Calculated properties

| Compound | Case | Method | Remark | ε∞,aa | bb component of the electronic dielectric tensor | c-axis electronic dielectric constant |
|---|---|---|---|---|---|---|
| perovskite-type SrZrO3 in which tantalum replaces 1 of the zirconium atoms and nitrogen replaces 1 of the oxygen atoms in 8 formula units | most stable configuration found, fully relaxed, P1 symmetry, pseudocubic a ≤ b ≤ c | DFT (PBEsol) | the same calculation in PBEsol on the r2SCAN+rVV10 structure missed its lab check | 4.77 | 4.79 | 5.02 |
| perovskite-type SrZrO3 in which zinc replaces 1 of the zirconium atoms and lanthanum replaces 2 of the strontium atoms in 8 formula units | most stable configuration found, fully relaxed, P1 symmetry, pseudocubic a ≤ b ≤ c | PBEsol on r2SCAN+rVV10 geometries | this method missed its lab check | 4.72 | 4.78 | 4.76 |